Calculated properties

crystal & symmetry & system & method & remark & mean distance from O to 2 W neighbours (for the defect's O) [Å] \\
\hline
2H-WSe$_{2}$ & P6$_{3}$/mmc, #194 & V$_{W}$-O$_{Se}$ complex, 2H, expt. lattice constants, q = -1, Cs defect symmetry & RPBE & the ground state's spin is unsure & 1.970 \\